Calculated properties

PBEsol predicts that a Ta-for-Mn substitution (Ta_Mn) in G-phase MnAl₁₂ (1 of 4 replaced) has a substitution energy of 0.52 eV.
r2SCAN predicts that As substituting for Ge in GaGeSb in P-3m1 (1 in 8) has a substitution energy of 0.43 eV.